- LaFeSi (No. 129), neutral missing silicon atom, 24-atom cell: GGA-PBE DOS within ~0.4 eV of EF 1.028 states/eV per atom
- MoSi2-type Hf₂Cu, neutral hafnium-on-copper antisite, 27-atom cell: r²SCAN DOS within ~0.4 eV of EF 0.765 states/eV per atom
- Ni₂B (No. 140), oxygen substituting for boron, 1 in 8: GGA-PBE DOS within ~0.4 eV of EF 0.668 states/eV per atom
- TiTaSiGe (No. 25): GGA-PBE DOS within ~0.4 eV of EF 0.509 states/eV per atom
- CoNi₃Si₈ (No. 47): r²SCAN DOS within ~0.4 eV of EF 0.156 states/eV per atom
- Ti₂ZrCN₂ (No. 107), phosphorus substituting for nitrogen (next to 2 Ti and 4 Zr), 1 in 10: DFT-LDA DOS within ~0.4 eV of EF 0.344 states/eV per atom
- Pt₃S₂Se₄ (No. 164), iodine substituting for selenium (site 2 of 2), 1 in 16: PBE+D3(BJ) DOS within ~0.4 eV of EF 0.268 states/eV per atom
- L11 PtPd: GGA-PBE (remark: doubtful) DOS within ~0.4 eV of EF 1.539 states/eV per atom
- MnZn (No. 221): GGA-PBE DOS within ~0.4 eV of EF 0.558 states/eV per atom, spin polarisation near the Fermi level -43.54 %, largest on-site spin moment 2.721 Bohr magnetons [experiment: Mn0.50Zn0.50 (alloy, β1, CsCl type, Pm-3m): ordered moment = 3.4 μB (for Mn, canted, total Mn moment, neutron diffraction)]
- Al3In (I4/mmm): GGA-PBEsol DOS within ~0.4 eV of EF 0.422 states/eV per atom, mixing energy relative to In and Al in the I4/mmm structure 137.1 meV per atom
- Cu₂Sb (No. 129), bismuth substituting for antimony, 1 in 8: GGA-PBE DOS within ~0.4 eV of EF 0.306 states/eV per atom
- AuCu3-type YSn3 (Pm-3m), neutral Sn interstitial, 32-atom cell: GGA-PBEsol DOS within ~0.4 eV of EF 0.515 states/eV per atom
- ZrNb2Ga9 (C2/m): GGA-PBEsol DOS within ~0.4 eV of EF 0.226 states/eV per atom
- TaNbN (No. 156): GGA-PBEsol DOS within ~0.4 eV of EF 0.415 states/eV per atom
- HfZn₂Ge (No. 123), neutral missing germanium atom, 32-atom cell: GGA-PBEsol DOS within ~0.4 eV of EF 0.326 states/eV per atom
- TiGeSi (No. 15), neutral germanium-on-titanium antisite, 36-atom cell: RPBE DOS within ~0.4 eV of EF 0.424 states/eV per atom
- δ′-Ti₂N, boron substituting for nitrogen, 1 in 10: r²SCAN DOS within ~0.4 eV of EF 0.478 states/eV per atom
- AgAl₅ (No. 10), boron substituting for aluminum (next to 1 Ag and 11 Al), 1 in 30: r²SCAN DOS within ~0.4 eV of EF 0.323 states/eV per atom
- ordered Sn₀.₃₇₅Si₀.₁₂₅Ge₀.₅ (No. 215), neutral silicon-on-tin antisite, 32-atom cell: GGA-PBE DOS within ~0.4 eV of EF 0.066 states/eV per atom
- ordered TiSi₀.₅Ge₀.₅ (No. 47), gallium substituting for silicon, 25% Ga: GGA-PBEsol DOS within ~0.4 eV of EF 0.616 states/eV per atom
- Cd2AuAg (Fm-3m), Zn substituting for Au, 25% Zn: RPBE DOS within ~0.4 eV of EF 0.273 states/eV per atom
- SnSi₂ (No. 12), arsenic substituting for tin (next to 1 Si and 3 Sn), 25% As: DFT-LDA DOS within ~0.4 eV of EF 0.263 states/eV per atom
- ZrTa2C3 (P-3m1): rSCAN DOS within ~0.4 eV of EF 0.272 states/eV per atom
- ordered Pt₂Ge₀.₂₅Si₀.₇₅ (No. 12), neutral missing silicon atom (site 2 of 2), 24-atom cell: GGA-PBEsol DOS within ~0.4 eV of EF 0.320 states/eV per atom